Computed values

Within r²SCAN, Au7Ga3 (P63mc) is found to have a colour CIELAB (L*) of 87, a colour CIELAB (a*) of -1, a colour CIELAB (b*) of 3 and a colour CIELAB (C*) of 3.

C17H17BrO4 (P-1) was studied in r2SCAN+rVV10, where its volume equals 10 Å³/atom.

Rb6AtCl5 (C2/m) was studied in r2SCAN+rVV10, where its hole mass (at 4° from the normal to the ab plane) equals 9.4 m_e, its hole mass (at 4° from a) equals 18 m_e and its hole mass (along b) equals 25 m_e.

Within r2SCAN+rVV10, C14H14N4O3 (P-1) is found to have a volume of 9 Å³/atom.

CrMn2Rh (P4/mmm) was studied in r²SCAN (remark: may be wrong, to judge by measurements), where its Curie temperature equals 2120 K, its mean field temperature equals 2950 K, its Curie Weiss temperature equals -2570 K and its magnon bandwidth equals 736 meV.

BiVO4 (Cmcm) was studied in r²SCAN, where its mean electron effective mass equals 1.10 m_e.

La2Pt3CuP4 (P-4m2) was studied in r²SCAN, where its absorption of a small sphere in water (400 to 700 nm) equals 14 μm²/μm³ and its absorption of a small sphere in water (700 to 1350 nm) equals 7.5 μm²/μm³.

Within r²SCAN, La3Pt4Si2 (C2/m) is found to have an electrons per atom (filled shells, La 5d) of 2.0, a band centre from the Fermi level (filled shells, La 5d) of -2.78 eV, an electrons per atom (filled shells, La 4f) of 0.2, a band centre from the Fermi level (filled shells, La 4f) of -2.15 eV, an electrons per atom (filled shells, Pt 5d) of 9.0 and a band centre from the Fermi level (filled shells, Pt 5d) of -3.51 eV.